Crystal & Functional & Remark & Result \\
\hline
WS$_2$ with 10^20.52 niobium dopant atoms per cubic centimetre, synthesized at 1100 °C with the anion share set to 0.9 & VASP (PBEsol with hybrid band edges) & - & log10 of the holes per cm³ 20.52; supersaturation -0.0342 eV \\
ZnTe with 10^19.45 phosphorus dopant atoms per cubic centimetre, synthesized at 1000 °C with the anion share set to 0.31 & HSE (33% exact exchange) defect energies in mass action & - & log10 of the holes per cm³ 19.44; log10 of the compensating charge per cm³ 17.43 \\
4H polytype of SiC containing 10^18.4 Al dopant atoms/cm³ after 2050 °C growth in a 10^−1 bar hydrogen ambient with anion share 1 followed by annealing at 2050 °C & our DFT code (r2SCAN) & hydrogen from H2 or its compound with the anion, whichever gives it the lower chemical potential & log10 of the holes per cm³ 17.75; acceptor level 0.160 eV; supersaturation -1.64 eV \\
Ge, doped with 10^20.41 cm⁻³ Ga, grown at 900 °C & our DFT code (r2SCAN) & - & log10 of the holes per cm³ 20.41; acceptor level 0.00847 eV \\
GaSe with 10^17.5 cadmium dopant atoms per cubic centimetre, synthesized at 900 °C with the anion share set to 0.5 & our DFT code (r2SCAN) & - & log10 of the holes per cm³ 17.10; log10 of the compensating charge per cm³ 15.39; supersaturation -0.348 eV \\
4H polytype of SiC containing 10^20.26 Al dopant atoms/cm³ after 2100 °C growth in a 10^−1 bar hydrogen ambient with anion share 0.5 followed by annealing at 1200 °C & VASP (PBEsol) & hydrogen from H2 or its compound with the anion, whichever gives it the lower chemical potential & log10 of the holes per cm³ 19.93; log10 of the compensating charge per cm³ 16.89; supersaturation -0.283 eV \\
SnSe with 10^19.05 sodium dopant atoms per cubic centimetre, synthesized at 350 °C with the anion share set to 1 & VASP (PBEsol with hybrid band edges) & - & log10 of the holes per cm³ 19.05; acceptor level 0.00163 eV; log10 of the compensating charge per cm³ 12.82; supersaturation -0.151 eV \\
CuI, doped with 10^15.1 cm⁻³ Li, grown at 350 °C with anion share 0.9 & VASP (PBEsol with hybrid band edges) & - & log10 of the holes per cm³ 19.34; acceptor level 0.150 eV; log10 of the solubility per cm³ 21.44; supersaturation -0.784 eV \\
GaAs with 10^18.5 zinc dopant atoms per cubic centimetre, synthesized at 480 °C with the anion share set to 0.8 & VASP (PBEsol) & - & log10 of the holes per cm³ 18.50; log10 of the compensating charge per cm³ 12.54; log10 of the solubility per cm³ 20.46; supersaturation -0.663 eV \\
GaAs with 10^19.2 beryllium dopant atoms per cubic centimetre, synthesized at 480 °C with the anion share set to 0.8 & VASP (PBEsol) & - & log10 of the holes per cm³ 19.20; log10 of the compensating charge per cm³ 12.76; log10 of the solubility per cm³ 20.40; supersaturation -0.444 eV \\
GaSb with 10^19.82 zinc dopant atoms per cubic centimetre, synthesized at 450 °C with the anion share set to 0.5 & HSE (33% exact exchange) defect energies in mass action & - & log10 of the holes per cm³ 19.82; log10 of the compensating charge per cm³ 13.13; supersaturation -0.230 eV \\
CuGaSe$_2$ (dopant: As, doping density: 10^18.5/cm³, growth: 600 °C at anion share 1 and Cu share 1) & VASP (PBEsol with hybrid band edges) & - & log10 of the holes per cm³ 13.45; log10 of the compensating charge per cm³ 19.81; supersaturation -0.0492 eV \\